The reaction O-AlMe(OiPr)* + NH2 → O-Al(OiPr)(CH2)* + NH3 (hydrogen abstraction by a radical; following O-H* + AlMe2(OiPr) → O-AlMe(OiPr)* + CH4; the grafted Al is bonded to one O and one OH of the surface) on α-cristobalite SiO2(101) surface with 4.9 single silanol groups/nm² (computational cell spanning 1.63 nm^2) was studied in transition-state theory on RPBE//r2SCAN+rVV10 (remark: not checked against measurements; a higher saddle may lie on the way; a lower path may exist; depends by tenths of an eV on whether the radical is hydrogen-bonded; depends on whether the radical takes a hydrogen bond), where its log10 of the rate constant of crossing the barrier in s⁻¹ (from the adsorbed state, 300 °C) equals 9.9 and its log10 of the rate constant of crossing the barrier in s⁻¹ (from the adsorbed state, 400 °C) equals 10.5.